Simulation summary

Q: What does r2SCAN give for a defect pair of substitutional Ga and an interstitial O atom in Ge (at the measured lattice, charge -1, C1 but nearly Cs symmetry, local vibrational mode: the highest of 2, an asymmetric Ge-O-Ge stretch)?
A: The fractional contribution of the defect's oxygen atom to the kinetic energy of the mode is 0.91, the fraction of the mode's kinetic energy on a Ge atom 1.77 Å from the defect's O atom is 0.05, the fraction of the mode's kinetic energy on a Ge atom 1.79 Å from the defect's O atom is 0.04 and the vibration angle of the defect's O atom from a ⟨111⟩ direction is 1 degrees.